cubic F6InTa (Fm-3m) / LDA / formation energy -3.02 eV/atom
NaY2AgSe4 (P2/m), -2% uniaxial strain along [010] / HSE06 / volume 24.7 Å³/atom
trigonal ordered TaSe0.75S1.25 (P3m1), in the Pd4Se3S5 lattice / rVV10 / density of states within about 0.4 eV of the Fermi level 0.662 states/eV per atom
tetragonal Ca2LiNS (P4/mmm) / HSE06 (remark: doubtful: it includes the strain energy of another functional's geometry) / formation energy -1.28 eV/atom
tetragonal CoGaMn2 (P4mm), in the Mn2CoAl lattice / HSE06 (remark: doubtful: it relaxed to a cell whose proportions differ from the given one's by over 8%; without LO-TO splitting) / highest zone-center phonon frequency 239 cm-1
L12 Fe3Ga, sheared by +3% between the [001] and [110] axes / HSE06 / calculated band gap 0.00 eV
orthorhombic Ir3Ru (Cmmm) / WC (remark: doubtful: it includes the strain energy of another functional's geometry) / energy relative to the I4/mmm structure 7.33 meV/atom
monoclinic CrCu8W (P2/m) / PBEsol / density of states within about 0.4 eV of the Fermi level 0.545 states/eV per atom / shear modulus (Hill average) 51.22 GPa / Young's modulus (Hill average) 140.9 GPa / highest zone-centre vibration of the computed cell 281.2 cm⁻¹ / Poisson's ratio (Hill average) 0.375 / longitudinal speed of sound in a polycrystal 4.967 km/s
WB4 (P63/mmc) / PBEsol / density of states within about 0.2 eV of the Fermi level 0.106 states/eV per atom / shear modulus (Hill average) 227.1 GPa / Young's modulus (Hill average) 546.9 GPa / elastic constant C11 567.5 GPa / elastic constant C12 133.9 GPa / elastic constant C13 112.4 GPa
rhombohedral F6PdPt (R-3) / PBEsol+DMFT / calculated band gap 2.13 eV
tetragonal ordered Si0.5Ge0.5O2 (I-4) / LDA / calculated band gap 4.76 eV
tetragonal AuSn3Sr (I4mm) / HSE06 / calculated band gap 0.00 eV
VPdS2 (P-6m2) / r2SCAN / density of states within about 0.2 eV of the Fermi level 0.590 states/eV per atom / mean Fermi velocity 2.991 10⁵ m/s / Drude plasma energy (mean over directions) 3.226 eV / Drude plasma energy (in the basal plane) 3.491 eV / Drude plasma energy (along c) 2.614 eV / resistivity times mean free path, ρλ (mean over directions) 17.04 10⁻¹⁶ Ω m²
tetragonal LaMgY (I4mm) / optB86b-vdW (remark: doubtful: it includes the strain energy of another functional's geometry) / energy of mixing from MgLa2 and MgY2 in the P4/mmm structure -0.951 meV/atom
trigonal CrFe2Ir9 (P-3m1) / MACE-MPA-0 (machine-learned potential) / volume 14.0 Å³/atom
trigonal AcCuO6Te (P312), sheared by +2.4% between the [11-20] and [0001] axes / r2SCAN (remark: without LO-TO splitting) / highest zone-center phonon frequency 711 cm-1